Simulation summary

## surface decomposition of Al(CH$_{3}$)$_{2}$BrCl* to Al(CH$_{3}$)$_{2}$Cl* + Br* on the Al termination of Al$_{3}$Ta(110)
harmonic transition-state theory on rev-vdW-DF2 results
remark: this method missed its lab check on barriers
log10 of the forward rate constant in s⁻¹ at 200 °C: 6.9
log10 of the forward rate constant in s⁻¹ at 300 °C: 7.9
log10 of the forward rate constant in s⁻¹ at 400 °C: 8.7
lg(k$_{rev}$/s⁻¹) at 300 °C, site-normalised, unit coverages: 5.8

## the reaction AlI* + H* → Al* + HI* on Mo(321)
harmonic transition-state theory on r2SCAN+rVV10//rev-vdW-DF2 results
remark: the same calculation in rev-vdW-DF2 missed its lab check on barriers; no saddle, and the path may rise further
lg(k$_{f}$/s⁻¹) at 200 °C, site-normalised, unit coverages: -11.6
lg(k$_{f}$/s⁻¹) at 300 °C, site-normalised, unit coverages: -7.2
lg(k$_{f}$/s⁻¹) at 400 °C, site-normalised, unit coverages: -4.1

## CH$_{2}$C(CH$_{2}$)CH$_{2}$O_ads → TMM_ads + O_ads on the (0001) face of Ru, tmm: trimethylenemethane
harmonic transition-state theory on optB88-vdW//rev-vdW-DF2 results
remark: the same calculation in rev-vdW-DF2 missed its lab check on barriers
log10 of the forward rate constant in s⁻¹ at 200 °C: 6.8
log10 of the forward rate constant in s⁻¹ at 300 °C: 8.0
log10 of the forward rate constant in s⁻¹ at 400 °C: 8.8
lg(k$_{rev}$/s⁻¹) at 300 °C, site-normalised, unit coverages: -3.5

## SiBr$_{3}$N(CH$_{3}$)$_{2}$* → SiBr$_{2}$N(CH$_{3}$)$_{2}$* + Br* on the Si-terminated (10-11) surface of hexagonal MoSi$_{2}$
harmonic transition-state theory on optB88-vdW//rev-vdW-DF2 results
remark: the same calculation in rev-vdW-DF2 missed its lab check on barriers; the saddle is mainly another motion than the bond's breaking
log10 of the forward rate constant in s⁻¹ at 200 °C: 4.0
log10 of the forward rate constant in s⁻¹ at 300 °C: 5.3
log10 of the forward rate constant in s⁻¹ at 400 °C: 6.2
log10 of the reactive uptake coefficient per gas-surface collision at T = 300 °C: -5.5

## decomposition N(CH$_{3}$)$_{3}$* → CH$_{3}$N(CH$_{2}$)CH$_{3}$* + H* over Ni-terminated δ-Ni$_{2}$Si(100), indexed with b < a < c
harmonic transition-state theory on r2SCAN+rVV10//rev-vdW-DF2 results
remark: the same calculation in rev-vdW-DF2 missed its lab check on barriers
log10 of the forward rate constant in s⁻¹ at 200 °C: 2.5
log10 of the forward rate constant in s⁻¹ at 300 °C: 4.3
log10 of the forward rate constant in s⁻¹ at 400 °C: 5.5
lg(k$_{rev}$/s⁻¹) at 300 °C, site-normalised, unit coverages: 7.4
log10 of the reactive uptake coefficient per gas-surface collision at T = 300 °C: 0.0

## reaction CHC* → CH* + C* on Si-terminated C54-TiSi$_{2}$(111)
harmonic transition-state theory on optB88-vdW//rev-vdW-DF2 results
remark: the same calculation in rev-vdW-DF2 missed its lab check on barriers; the surface itself rearranges
log10 of the forward rate constant in s⁻¹ at 200 °C: 5.5
log10 of the forward rate constant in s⁻¹ at 300 °C: 6.9
log10 of the forward rate constant in s⁻¹ at 400 °C: 7.8
lg(k$_{rev}$/s⁻¹) at 300 °C, site-normalised, unit coverages: 3.7

## elementary step AlH(CH$_{3}$)$_{2}$* + RhCl(CO)$_{2}$* → AlH(CH$_{3}$)$_{2}$Cl* + Rh(CO)$_{2}$* on Al/Rh-terminated RhAl(110)
harmonic transition-state theory on optB88-vdW//rev-vdW-DF2 results
remark: the same calculation in rev-vdW-DF2 missed its lab check on barriers; a bond is so stretched that an adsorbate may be little more than its pieces; the barrier may be far too high, as the path may not begin at the reactant's lowest pose
lg(k$_{f}$/s⁻¹) at 200 °C, site-normalised, unit coverages: 10.0
lg(k$_{f}$/s⁻¹) at 300 °C, site-normalised, unit coverages: 10.6
lg(k$_{f}$/s⁻¹) at 400 °C, site-normalised, unit coverages: 11.0
lg(k$_{rev}$/s⁻¹) at 300 °C, site-normalised, unit coverages: 4.8

## the reaction COOH* → CO* + OH* on Rh(111)
harmonic transition-state theory on RPBE//rev-vdW-DF2 results
log10 of the forward rate constant in s⁻¹ at 200 °C: 8.8
log10 of the forward rate constant in s⁻¹ at 300 °C: 9.6
log10 of the forward rate constant in s⁻¹ at 400 °C: 10.2
lg(k$_{rev}$/s⁻¹) at 300 °C, site-normalised, unit coverages: 5.6

## elementary step BHCl$_{2}$* + * → BHCl* + Cl* on Ir(111)
harmonic transition-state theory on rev-vdW-DF2 results
remark: this method missed its lab check on barriers
log10 of the forward rate constant in s⁻¹ at 200 °C: 11.7
log10 of the forward rate constant in s⁻¹ at 300 °C: 12.0
log10 of the forward rate constant in s⁻¹ at 400 °C: 12.1
lg(k$_{rev}$/s⁻¹) at 300 °C, site-normalised, unit coverages: 7.9
log10 of the reactive uptake coefficient per gas-surface collision at T = 300 °C: 0.0

## loss of one H atom from adsorbed CHCCHCCF$_{2}$ to the surface, forming CCCHCCF$_{2}$* and H*, on Al-terminated CuAl$_{2}$(001) (θ phase)
harmonic transition-state theory on RPBE//rev-vdW-DF2 results
log10 of the forward rate constant in s⁻¹ at 200 °C: -4.8
log10 of the forward rate constant in s⁻¹ at 300 °C: -1.6
log10 of the forward rate constant in s⁻¹ at 400 °C: 0.6
lg(k$_{rev}$/s⁻¹) at 300 °C, site-normalised, unit coverages: 5.4
log10 of the reactive uptake coefficient per gas-surface collision at T = 300 °C: 0.0

## surface reaction Al(CH$_{3}$)I$_{2}$_ads → AlI$_{2}$_ads + CH$_{3}$_ads on Al$_{3}$Ti(110), Al termination
harmonic transition-state theory on rev-vdW-DF2 results
remark: this method missed its lab check on barriers
log10 of the forward rate constant in s⁻¹ at 200 °C: 9.1
log10 of the forward rate constant in s⁻¹ at 300 °C: 9.6
log10 of the forward rate constant in s⁻¹ at 400 °C: 10.0
lg(k$_{rev}$/s⁻¹) at 300 °C, site-normalised, unit coverages: 11.1
log10 of the reactive uptake coefficient per gas-surface collision at T = 300 °C: 0.0

## Al(CH₂CHCH₂)Cl₂* → AlCl₂* + CH₂CHCH₂* on Al/Co-terminated CoAl(110)
harmonic transition-state theory on RPBE//rev-vdW-DF2 results
remark: the saddle has no imaginary mode on a rigid slab
log10 of the forward rate constant in s⁻¹ at 200 °C: 12.7
log10 of the forward rate constant in s⁻¹ at 300 °C: 12.6
log10 of the forward rate constant in s⁻¹ at 400 °C: 12.6
lg(k$_{rev}$/s⁻¹) at 300 °C, site-normalised, unit coverages: 10.7
log10 of the reactive uptake coefficient per gas-surface collision at T = 300 °C: 0.0

## reaction Ti(CH$_{3}$)Cl$_{3}$* → TiCl$_{3}$* + CH$_{3}$* on Al-terminated γ-TiAl(110)
harmonic transition-state theory on RPBE//rev-vdW-DF2 results
log10 of the forward rate constant in s⁻¹ at 200 °C: 7.1
log10 of the forward rate constant in s⁻¹ at 300 °C: 8.3
log10 of the forward rate constant in s⁻¹ at 400 °C: 9.2
log10 of the reactive uptake coefficient per gas-surface collision at T = 300 °C: -1.1

## the reaction SiHCl2* → SiHCl* + Cl* on Si-terminated Mo3Si(110)
harmonic transition-state theory on optB88-vdW//rev-vdW-DF2 results
remark: the same calculation in rev-vdW-DF2 missed its lab check on barriers
log10 of the forward rate constant in s⁻¹ at 200 °C: 10.3
log10 of the forward rate constant in s⁻¹ at 300 °C: 10.7
log10 of the forward rate constant in s⁻¹ at 400 °C: 10.9
lg(k$_{rev}$/s⁻¹) at 300 °C, site-normalised, unit coverages: 10.6

## CH$_{3}$F(ads) → CH$_{3}$(ads) + F(ads) on Si-terminated PtSi(011) (axes b < a < c)
harmonic transition-state theory on r2SCAN+rVV10//rev-vdW-DF2 results
remark: the same calculation in rev-vdW-DF2 missed its lab check on barriers
log10 of the forward rate constant in s⁻¹ at 200 °C: 9.8
log10 of the forward rate constant in s⁻¹ at 300 °C: 10.2
log10 of the forward rate constant in s⁻¹ at 400 °C: 10.4
lg(k$_{rev}$/s⁻¹) at 300 °C, site-normalised, unit coverages: -20.9
log10 of the reactive uptake coefficient per gas-surface collision at T = 300 °C: -1.9

## dissociation of adsorbed Ta(CH$_{3}$)$_{3}$(NH$_{3}$)Cl$_{2}$ to adsorbed Ta(CH$_{3}$)$_{3}$Cl$_{2}$ and NH$_{3}$ on N-terminated ε-TaN(10-11)
harmonic transition-state theory on RPBE//rev-vdW-DF2 results
remark: the barrier may be far too high, as the path may not begin at the reactant's lowest pose
log10 of the forward rate constant in s⁻¹ at 200 °C: 6.2
log10 of the forward rate constant in s⁻¹ at 300 °C: 7.6
log10 of the forward rate constant in s⁻¹ at 400 °C: 8.6
lg(k$_{rev}$/s⁻¹) at 300 °C, site-normalised, unit coverages: -4.9

## reaction Al(C2H5)2(dmap)* → Al(C2H5)(dmap)* + C2H5* on Al/Ni-terminated NiAl(110), dmap: 1-dimethylamino-2-propoxide
harmonic transition-state theory on RPBE//rev-vdW-DF2 results
remark: the reactant is unbound in this method, so this means little
log10 of the forward rate constant in s⁻¹ at 200 °C: 8.9
log10 of the forward rate constant in s⁻¹ at 300 °C: 9.5
log10 of the forward rate constant in s⁻¹ at 400 °C: 10.0

## reaction Co(iPr-dad)2* → Co(iPr-dad)* + iPr-dad* on Si-terminated CoSi2(111), iPr-dad: 1,4-diisopropyl-1,4-diazabutadiene
harmonic transition-state theory on rev-vdW-DF2 results
remark: this method missed its lab check on barriers; DFT didn't follow the whole path
log10 of the forward rate constant in s⁻¹ at 200 °C: 7.5
log10 of the forward rate constant in s⁻¹ at 300 °C: 8.6
log10 of the forward rate constant in s⁻¹ at 400 °C: 9.3
lg(k$_{rev}$/s⁻¹) at 300 °C, site-normalised, unit coverages: -18.6
log10 of the reactive uptake coefficient per gas-surface collision at T = 300 °C: -0.1